At the LAK level, an isolated sheet of tungsten ditelluride (WTe2) shows an ionization potential of 4.63 eV. According to PBEsol, monoclinic ZrSnGe4Si2O16 (space group Cm) (under uniaxial strain of -0.8% in the [001] direction) has a volume of 9.7 Å3/atom. According to PBE, PdIn2 (space group R3m) (on the lattice of AuIn2) has a mean nearest-neighbor separation of 2.814 Å and an average Pd-site bond length (6 nearest neighbors) of 2.816 Å. At the PBEsol level, cesium silver indium chloride double perovskite (space group Fm-3m) ((001) plane strained biaxially by +3%) (remark: doubtful) shows a m_h* (harmonic average over directions) of 1.014 m0. According to PBE+D3(BJ), monoclinic Mo4S3Se4Te (space group Cm) has a m_h* (harmonic average over directions) of 0.992 m0. According to rev-vdW-DF2, monoclinic TiSiP2I2 (space group Pm) (P = 2 GPa) has a volume of 23.5 Å3/atom. At the optB88-vdW level, Cd3Hg3SSe5 (space group P3m1) shows a volume of 30.0 Å3/atom. According to LDA, trigonal Ge2SbGaTe5 (space group P3m1) has a D(E) averaged from about 0.2 eV below to about 0.2 eV above E_F of 0.293 states/eV per atom.